HSEsol gives Sr8Hg8OS15 [P1, #1] a ΔEf of -1.3 eV atom⁻¹. PBE0 gives Lu17Al6MoO36 [P1] (remark: the magnetic order is undecided) a largest site-resolved magnetic moment of 1.73 μ_B and a saturation magnetic polarisation Js of 0.05 T.